Calculated properties

According to r2SCAN, a neutral Li interstitial in KInO2 in R-3m (28-atom cell, from the pure elements) has a ΔEf of 1.45 eV.
At the PBEsol+D3(BJ) level, a neutral Se vacancy (site 1 of 3) in Ga4TeSe3 in Pmn21 (32-atom cell, from the pure elements) (remark: doubtful: it includes the strain energy of another functional's geometry) shows a ΔEf of 3.19 eV.
According to PBEsol, neutral antisite aluminum on the germanium sublattice (Al_Ge) in ScAlGe in P4/nmm (24-atom cell, from the pure elements) has a ΔEf of 0.65 eV.
At the rVV10 level, the neutral bromine self-interstitial (Br_i) in MoOBr4 in I4 (30-atom cell, from the pure elements) shows a ΔEf of 0.99 eV.
At the r²SCAN+SOC level, neutral antisite aluminum on the magnesium sublattice (Al_Mg) (site 2 of 2) in Mg3Pd12Al in P4/mmm (32-atom cell, from the pure elements) (remark: doubtful: it includes the strain energy of another functional's geometry) shows a ΔEf of -0.60 eV.
At the HSE06 level, a neutral interstitial xenon atom (Xe_i) in Mg2TiGa in P4/mmm (32-atom cell, from the pure elements) (remark: doubtful: it includes the strain energy of another functional's geometry) shows a ΔEf of 9.04 eV.
At the r2SCAN level, a neutral Ni-on-Ir antisite in IrCoNi2Al4 in R-3m (32-atom cell, from the pure elements) shows a ΔEf of 0.69 eV.
According to BEEF-vdW, a neutral Cu vacancy in YCo3Cu2 in P6/mmm (36-atom cell, from the pure elements) (remark: doubtful: it includes the strain energy of another functional's geometry) has a ΔEf of 0.90 eV.